Computed values

With DFT (PBEsol), we obtain for ordered Cd0.75Mg0.25S0.25Te0.75 [P3m1, no. 156] a bulk modulus B0 of 43 GPa.
Calculations on TiPt4 [I4/m] with HSE06 hybrid DFT yield a bulk modulus B0 of 256 GPa.
Calculations on Pb4SnTe5 [Immm, no. 71] with DFT (PBEsol) yield a bulk modulus B0 of 45 GPa.
Calculations on half-Heusler TiRhBi with PET-OMAD-S (machine-learned potential) yield a bulk modulus B0 of 133 GPa.
Calculations on V4W [R-3m, no. 166] with PET-MAD-S 1.6 (machine-learned potential) yield a bulk modulus B0 of 153 GPa.
Calculations on Sr2ZnGa3 [Pmm2, no. 25] with PET-OMAD-S (machine-learned potential) yield a bulk modulus B0 of 41 GPa.
With DFT (PBEsol), we obtain for Sr3AsClBr2 [P4/mmm, no. 123] a bulk modulus B0 of 33 GPa.
Calculations on MgLaNi2Bi2 [P-3m1] with HSE06 hybrid DFT yield a bulk modulus B0 of 82 GPa.
Calculations on Ga5AlN6 [C222] with PET-OMat-S (machine-learned potential) yield a bulk modulus B0 of 170 GPa.
Calculations on CuHf2As3 [P-4m2] with HSE06 hybrid DFT yield a bulk modulus B0 of 123 GPa.
Calculations on Al2Ir [C2/m, no. 12] with PET-OMat-S (machine-learned potential) yield a bulk modulus B0 of 113 GPa.
Calculations on Ru2GeZn [P4/mmm, no. 123] with PET-OMat-S (machine-learned potential) yield a bulk modulus B0 of 181 GPa.
With DFT (PBEsol), we obtain for In3GaP3Bi [Cm, no. 8] a bulk modulus B0 of 57 GPa.
Calculations on Ru5Cu [P-62m, no. 189] with HSE06 hybrid DFT yield a bulk modulus B0 of 323 GPa.
With rVV10, we obtain for Ta2MoVS8 [Pmm2] a bulk modulus B0 of 53 GPa.
Calculations on In5N4P [R3m, no. 160] with GFN1-xTB (tight binding) yield a bulk modulus B0 of 70 GPa.
Calculations on Ba2CdCu [R3m, no. 160] with DFT (PBEsol) yield a bulk modulus B0 of 15 GPa.
With MACE-MPA-0 (machine-learned potential), we obtain for Cr6Al2GaC3 [C2/m, no. 12] a bulk modulus B0 of 195 GPa.
Calculations on NaBe4P3 [R-3m, no. 166] with PET-OMat-S (machine-learned potential) yield a bulk modulus B0 of 70 GPa.
With PET-OMAD-S (machine-learned potential), we obtain for o-MAX TiMo2AlC2 a bulk modulus B0 of 209 GPa.
With DFT (PBEsol), we obtain for TaAg2In [P4mm, no. 99] a bulk modulus B0 of 133 GPa.
With MACE-MPA-0 (machine-learned potential), we obtain for Ti4GaSi [I422] a bulk modulus B0 of 143 GPa.
With PET-MAD-S 1.6+D3(BJ) (machine-learned potential), we obtain for Cs3La2ScS6 [Cm, no. 8] a bulk modulus B0 of 42 GPa.
Calculations on W4Rh [I4/m, no. 87] with DFT (PBEsol) yield a bulk modulus B0 of 308 GPa.